Simulation summary

*SiF3N(CH3)2 → *SiF2N(CH3)2 + *F on TaSi2(10-12) (Si-terminated) | harmonic transition-state theory on RPBE//rev-vdW-DF2 (remark: DFT didn't follow the whole path) | log10 of the reverse rate constant in s⁻¹ at 300 °C, per site at unit coverages -1.4 | log10 of the reactive sticking coefficient at 300 °C -17.5
Ti(CH3)Cl(ads) → TiCl(ads) + CH3(ads) on C49-TiSi2(021) (Si termination, a < c < b) | harmonic transition-state theory on r2SCAN+rVV10//rev-vdW-DF2 (remark: the same calculation in rev-vdW-DF2 missed its lab check on barriers; the barrier may be too low, as DFT didn't follow the whole path) | log10(k_1/s⁻¹), forward step, T = 200 °C 10.7 | log10(k_1/s⁻¹), forward step, T = 300 °C 11.0 | log10(k_1/s⁻¹), forward step, T = 400 °C 11.2 | log10 of the reverse rate constant in s⁻¹ at 300 °C, per site at unit coverages 4.2
otherwise H-covered AlN(0001)-2×2 with N adatoms, reaction NH2* + H* → NH3(g) (recombinative desorption) at an adatom and the nearest rest atom (N-H and Al-NH2), in-plane supercell area of 1.00 nm² | r2SCAN+rVV10 (remark: its k-points omit Γ, so the gap may be too wide) | E_LUMO − E_vac of the slab after reaction, with any gaseous byproduct removed -2.73 eV
gaseous TaF4(SMe)⁺, doublet, cation of: tetrafluoro(methanethiolato)tantalum | ωB97X-D3(BJ) | zero-point energy 1.302 eV
Si-Si bond breaking in Si(OSiH3)3-SiH3 (cluster model of Si with a native oxide overlayer, etchant: HF2⁻, solvent: water), 3 extra explicit H2O, [etchant] = 1 M, associative pathway | ωB97M-V/SMD//B3LYP-D4 (remark: this method missed its lab check) | reactant complex (RC) electronic energy relative to infinitely separated reactants -26.0 kJ mol⁻¹ | TS1 electronic energy relative to the free reactants (Si-F bond forms) -26.6 kJ mol⁻¹ | relative electronic energy of the first intermediate (adduct, separated reactants = 0) -38.1 kJ mol⁻¹ | relative electronic energy of TS2 (Si–Si scission, separated reactants = 0) -2.3 kJ mol⁻¹ | E_elec rel. to isolated reactants (2nd intermediate, bond broken, new group on centre) -15.2 kJ mol⁻¹ | third transition-state electronic energy for 2 hydrogen transfers, referenced to infinitely separated reactants -5.4 kJ mol⁻¹
gas-phase reaction GaH2(NMe2) → GaH2 + NMe2 | r2SCAN-D4//PBE0-D3(BJ) (remark: not checked against measurements) | ΔH_diss(298 K) of the bond 316.9 kJ mol⁻¹
the reaction CO* → C* + O* on Si-terminated Mo5Si3(110) | rev-vdW-DF2 (remark: not checked against measurements) | reaction energy E_rxn, non-interacting separate adsorbates -0.18 eV
reaction cyclo[C(CHCH)CCCHCH]* → cyclo[C(CH)CCCHCH]* + CH* on Si-terminated NiSi2(111) | RPBE//rev-vdW-DF2 (remark: not checked against measurements) | reaction energy E_rxn, non-interacting separate adsorbates 1.53 eV